crystal; symmetry; case; method; remark; result
tetragonal AlB3N4; P-4m2; Hg-for-B substitution (Hg_B) (site 2 of 2), 16.7% Hg; LAK; doubtful: the moment doesn't fit the electron count, so bands are partly filled on this k-mesh; "net spin magnetic moment per cell 0.713 μ_B; largest local spin magnetic moment μ_spin 0.123 μ_B"
SiGe7; Cmm2; Mn substituting for Ge (site 4 of 4), under -1% of biaxial strain in the (110) plane, 1 in 28; DFT (PBEsol); -; "net spin magnetic moment per cell 3 μ_B; largest local spin magnetic moment μ_spin 2.948 μ_B"
rhombohedral B2Al3P4As; R3m; Si-for-P substitution (Si_P) (site 2 of 4), 1 in 16; DFT (PBEsol); doubtful: the moment doesn't fit the electron count, so bands are partly filled on this k-mesh; "net spin magnetic moment per cell 0.555 μ_B; largest local spin magnetic moment μ_spin 0.033 μ_B"
rock-salt SrO; Fm-3m; Ag-for-Sr substitution (Ag_Sr), 25% Ag; WC; doubtful; "net spin magnetic moment per cell 0.168 μ_B; largest local spin magnetic moment μ_spin 0.050 μ_B"
Hf2ZrTiO8; Pmm2; F substituting for O (site 2 of 6), 1 in 16; DFT (PBE); -; "net spin magnetic moment per cell 1 μ_B; largest local spin magnetic moment μ_spin 0.679 μ_B"
AlAs; -; Si-for-Al substitution (Si_Al), 1 in 16; DFT (PBE); doubtful: the moment doesn't fit the electron count, so bands are partly filled on this k-mesh; "net spin magnetic moment per cell 0.703 μ_B; largest local spin magnetic moment μ_spin 0.085 μ_B"
Ge4SSe3; -; P-for-S substitution (P_S) in a sheet, 1 in 4; DFT (PBEsol); doubtful: the moment doesn't fit the electron count, so bands are partly filled on this k-mesh; "net spin magnetic moment per cell 0.502 μ_B; largest local spin magnetic moment μ_spin 0.037 μ_B"
trigonal TiPBr; P3m1; Ge-for-P substitution (Ge_P), 1 in 9; DFT (LDA); doubtful: the moment doesn't fit the electron count, so bands are partly filled on this k-mesh; "net spin magnetic moment per cell 0.851 μ_B; largest local spin magnetic moment μ_spin 0.121 μ_B"
Li2SrNb2O7; Cmcm; neutral Nb vacancy, 24-atom cell; DFT (PBE); doubtful; net spin magnetic moment per cell 5 μ_B
Mg4CdSe5; Cm; neutral Mg vacancy (site 3 of 4), 30-atom cell; DFT (r2SCAN); -; "net spin magnetic moment per cell 1.993 μ_B; largest local spin magnetic moment μ_spin 0.279 μ_B"
hexagonal WSe2; P63/mmc; neutral Se-on-W antisite (Se_W), under -1.2% of biaxial strain in the (0001) plane, 24-atom cell; DFT (LDA); doubtful; net spin magnetic moment per cell 0.003 μ_B
hexagonal graphite (C); -; neutral O interstitial (O_i), 36-atom cell; rev-vdW-DF2; doubtful; "net spin magnetic moment per cell 0.111 μ_B; largest local spin magnetic moment μ_spin 0.019 μ_B"
tetragonal Sr2MnO4; I4/mmm; neutral Mn-on-Sr antisite (Mn_Sr), 28-atom cell; WC; -; "net spin magnetic moment per cell 5 μ_B; largest local spin magnetic moment μ_spin 4.491 μ_B"
tetragonal BVO4; I-4; F-for-O substitution (F_O), 1 in 16; DFT (PBEsol); -; net spin magnetic moment per cell 1 μ_B
tetragonal Rb3KH2F2; I4/mmm; neutral Rb vacancy defect (v_Rb) (next to 4 F and 2 H), 32-atom cell; DFT (r2SCAN); doubtful: the moment doesn't fit the electron count, so bands are partly filled on this k-mesh; "net spin magnetic moment per cell 0.852 μ_B; largest local spin magnetic moment μ_spin 0.175 μ_B"
demicheleite-(Br) (BiSBr); -; Cd-for-Bi substitution (Cd_Bi), 1 in 8; PBE+D3(BJ); -; "net spin magnetic moment per cell 0.994 μ_B; largest local spin magnetic moment μ_spin 0.353 μ_B"
α-Al2O3; R-3c; Zr substituting for Al, 1 in 16; AM05; -; "net spin magnetic moment per cell 0.999 μ_B; largest local spin magnetic moment μ_spin 0.666 μ_B"
trigonal Mg3H4O5; P-3m1; neutral Mg vacancy defect (v_Mg) (site 2 of 2), 48-atom cell; PBEsol+D3; -; "net spin magnetic moment per cell 1.941 μ_B; largest local spin magnetic moment μ_spin 0.303 μ_B"
SnSiO4; Cmmm; neutral Si vacancy, 24-atom cell; WC; -; "net spin magnetic moment per cell 3.989 μ_B; largest local spin magnetic moment μ_spin 0.553 μ_B"
willemite-II Si3N4; I-43d; neutral N vacancy, 28-atom cell; PBE+D2; -; "net spin magnetic moment per cell 1 μ_B; largest local spin magnetic moment μ_spin 0.046 μ_B"
rhombohedral MgZnO2; R-3m; N-for-O substitution (N_O), 1 in 14; WC; -; "net spin magnetic moment per cell 1 μ_B; largest local spin magnetic moment μ_spin 0.479 μ_B"
rhombohedral LuGa2AlO6; R3; Mg-for-Al substitution (Mg_Al), 1 in 4; PBE+D3(BJ); -; "net spin magnetic moment per cell 1 μ_B; largest local spin magnetic moment μ_spin 0.092 μ_B"
rhombohedral VCoNiSi3; R3m; neutral Co-on-Si antisite (Co_Si) (next to 3 Co and 1 Ni), 24-atom cell; DFT (PBEsol); -; "net spin magnetic moment per cell 1 μ_B; largest local spin magnetic moment μ_spin 0.913 μ_B"
Mg3As2; P42/nmc; neutral As vacancy (site 2 of 3), 40-atom cell; AM05; doubtful; "net spin magnetic moment per cell 0.000 μ_B; largest local spin magnetic moment μ_spin 0.000 μ_B"
trigonal Cd2SSe; P3m1; As-for-Se substitution (As_Se), 1 in 9; DFT (PBE); doubtful: the moment doesn't fit the electron count, so bands are partly filled on this k-mesh; "net spin magnetic moment per cell 0.515 μ_B; largest local spin magnetic moment μ_spin 0.247 μ_B"
rock-salt PbTe; Fm-3m; Bi substituting for Te, 1 in 16; DFT (r2SCAN); doubtful; "net spin magnetic moment per cell 0.056 μ_B; largest local spin magnetic moment μ_spin 0.014 μ_B"
hexagonal H4PF; P63mc; Se-for-F substitution (Se_F), 1 in 6; PW91; -; "net spin magnetic moment per cell 1 μ_B; largest local spin magnetic moment μ_spin 0.368 μ_B"
ilmenite-type LiNbO3; R-3; F substituting for O, 1 in 24; r2SCAN+D3(BJ); -; "net spin magnetic moment per cell 1 μ_B; largest local spin magnetic moment μ_spin 0.199 μ_B"
trigonal MgZn2S2Se; P3m1; neutral Mg vacancy defect (v_Mg), 24-atom cell; DFT (PBEsol); doubtful: the moment doesn't fit the electron count, so bands are partly filled on this k-mesh; "net spin magnetic moment per cell 1.239 μ_B; largest local spin magnetic moment μ_spin 0.155 μ_B"
tetragonal BaZnSbF; P4/nmm; In-for-Zn substitution (In_Zn), 1 in 8; DFT (r2SCAN); doubtful; "net spin magnetic moment per cell 0.500 μ_B; largest local spin magnetic moment μ_spin 0.074 μ_B"
LaBiAl2O6; I-42m; neutral La vacancy, 40-atom cell; PBE+D3(BJ); -; "net spin magnetic moment per cell 2.914 μ_B; largest local spin magnetic moment μ_spin 0.177 μ_B"
Ge2SiN4; Pm; neutral N vacancy (site 8 of 8), 42-atom cell; DFT (r2SCAN); doubtful; net spin magnetic moment per cell 1 μ_B